DFT results

| compound | space group | case | method | remark | electron effective mass m* [m_e] |
|---|---|---|---|---|---|
| trigonal GaAlAs$_{2}$ | P3m1, no. 156 | - | DFT-PBE | - | 0.06 |
| Ba2LaNbO6 | C2/m | -3.6% biaxial strain in the (001) plane, other dimensions held | PW91 | - | 0.77 |
| orthorhombic Sr$_{2}$ZrTiO$_{6}$ | Amm2, no. 38 | - | DFT-PBE | - | 0.69 |
| Rb2Na2OBr2 | I4/mmm | - | PBE+D3(BJ) | - | 0.38 |
| monoclinic W$_{4}$SSe$_{6}$Te | Cm, no. 8 | -0.75% isotropic strain within the (100) plane | rev-vdW-DF2 | doubtful | 0.47 |
| orthorhombic Cs$_{2}$Cd$_{2}$Cl$_{3}$Br$_{3}$ | Pmm2, no. 25 | - | DFT-PBEsol | - | 0.19 |
| HfWO5 | Pmn21 | -1.5% uniaxial strain along [100] | DFT-PBEsol | - | 0.68 |
| Sr2ZrPbO6 | Pmm2 | - | DFT-PBEsol | - | 0.30 |
| monoclinic In$_{2}$NbSbO$_{8}$ | Cm, no. 8 | - | optB88-vdW | - | 0.37 |
| monoclinic LaLuTa$_{2}$O$_{8}$ | P2, no. 3 | - | DFT-PBE | doubtful | 2.20 |
| rhombohedral MgCdTe$_{2}$ | R3m, no. 160 | (0001) biaxial strain, ε$_{∥}$ = -3%, ε$_{⊥}$ = 0 | GLLB-SC | - | 0.15 |
| monoclinic RbAlPBr | Cc, no. 9 | +1% isotropic strain within the (100) plane | DFT-PBEsol | - | 0.29 |
| hexagonal Lu$_{3}$CuS$_{3}$Te$_{2}$ | P-62m, no. 189 | - | DFT-PBE | - | 0.54 |
| orthorhombic Sc$_{2}$InAlN$_{4}$ | Pmmm, no. 47 | - | DFT-PBE | - | 0.27 |
| rhombohedral ScGaO$_{3}$ | R3c, no. 161 | - | DFT-PBEsol | - | 0.48 |
| In2Al3N5 | R-3m | +1.2% biaxial strain in the (0001) plane | DFT-PBE | doubtful | 0.19 |